We ran SevenNet-l3i5 (machine-learned potential) on hafnium scandium nitride (HfScN₂) (P4/mmm) (m/n superlattice, m = 3, n = 3) and found that its bulk modulus B0 is 226 GPa.

We ran MACE-MPA-0 (machine-learned potential) on Al3P2As (Cm) and found that its bulk modulus B0 is 88 GPa.

When Al₃Ga₃P₄As₂ (Cm) (m/n superlattice, m = 1, n = 1) is calculated with MACE-MPA-0 (machine-learned potential), the bulk modulus B0 is 85 GPa.

When magnesium zinc cadmium telluride (MgZnCd₂Te₄) (Pmm2) (m/n superlattice, m = 1, n = 1) is calculated with DFT-PBEsol, the bulk modulus B0 is 42 GPa.

When Co₂Ni₂SiGe₃ (P1) (m/n superlattice, m = 2, n = 2) is calculated with MACE-MPA-0 (machine-learned potential), the bulk modulus B0 is 150 GPa.

When FeNi2 (P-6m2) is calculated with PET-OMat-S (machine-learned potential), the bulk modulus B0 is 164 GPa.

When Ti₄Ag₂LiCu intermetallic (P4mm) (m/n superlattice, m = 1, n = 1) is calculated with MACE-MPA-0 (machine-learned potential), the bulk modulus B0 is 74 GPa.

When CdHgSSe (P222) (m/n superlattice, m = 2, n = 2) is calculated with Stillinger-Weber (force field), the bulk modulus B0 is 58 GPa.

We ran MACE-MPA-0 (machine-learned potential) on palladium platinum germanide (PdPtGe₂) (Pmc2₁) (m/n superlattice, m = 1, n = 1) and found that its bulk modulus B0 is 128 GPa.

When Co2Ir2NiCu3 (P1) (2 + 2 superlattice) is calculated with MACE-MPA-0 (machine-learned potential), the bulk modulus B0 is 196 GPa.

We ran r²SCAN+rVV10 on SiS2-type BeBr₂ and found that its bulk modulus B0 is 12 GPa.